First-principles data

[LAK on r²SCAN geometries] low-density non-crystalline InGaZnO4 (mass density 4.75 g/cm³), Zn atom (bonded to 4 O; 3.41 Å from the defect) at an O vacancy (charge 0; the missing O was bonded to 2 In and 1 Ga; nearest metals Ga at 1.9 Å, In at 1.9 Å, In at 2.4 Å, Zn at 3.3 Å and Zn at 3.4 Å) (remark: such values missed their lab check; a learned potential made the glass; the structure isn't a minimum in HSE06): C_Q(⁶⁷Zn) = 20.4 MHz
[r²SCAN ΔSCF on r²SCAN+rVV10 geometries] amorphous SiO2 with 4.1 OH groups/nm², O atom (in C7H9O2Si; bonded to C and Si) of the adsorbed product of the step O-SiPh(OMe)2* + H2O → O-SiPh(OH)(OMe)* + MeOH (earlier: SiPh(OMe)3 binds at O-H and loses OMe as MeOH), coverage 0.69 per nm² (remark: its lab check passed, but had no case like this; one small patch, and a learned potential made the glass; the surface is metastable, as it has a lower form; the product may have lower forms): O 1s core-electron binding energy (CEBE) from the adsorbate-free substrate's vacuum level on a scale anchored to one measured line = 538.23 eV, EB(O 1s) − EB(substrate O 1s) = 0.02 eV, initial-state contribution to the substrate-referenced oxygen 1s binding-energy shift = -0.21 eV, screening component of the substrate-referenced oxygen 1s binding-energy shift = 0.23 eV
[r²SCAN+rVV10//rev-vdW-DF2] HN(CH3)2 on Mo(111) (remark: the same calculation in rev-vdW-DF2 missed its lab check): chemisorption or physisorption energy (negative if bound) = -1.45 eV, E_f [CH4(g)/NH3(g)/H2(g) reference] = 0.66 eV
[r²SCAN with HSE06 band edges] Hf1 O2 [Pca2_1], interstitial silicon atom (Si_i), in the growth that favours it most, with chemical potentials relative to the elements of 0 eV for Si (remark: a lower state may be missing; not checked against measurements): ΔEf(q = -3) with the Fermi energy at the VBM = 21.89 eV, ΔEf(q = -4) with the Fermi energy at the VBM = 26.59 eV
[r²SCAN+rVV10 on rev-vdW-DF2 geometries] bare Ru(0001), ordered monolayer of the thiol C12H10S (R-SH → RS* + ½ H2, R = biphenyl-4-yl), 3.97 molecules per nm², 2 per cell (remark: not checked against measurements): monolayer formation energy per molecule from the uncoated substrate and the vapor (negative values favorable) = -3.06 eV, WF of the uncoated surface = 5.17 eV
[HSE] Si, arsenic–carbon defect pair (As_Si–C_Si), net spin 1 μB at charge 0 and 0 μB at charge -1 (remark: the pair isn't bound at some charges; such energies were too low in their lab check): Eem for electron capture at q = 0 (vertical, if radiative) = 0.09 eV, vertical absorption energy for exciting an electron from the defect at charge -1 to the conduction band = 0.38 eV, vertical photoluminescence energy for hole capture at charge -1 = 0.76 eV, E_opt (vertical), hole photoionization to the valence band from charge 0 = 1.05 eV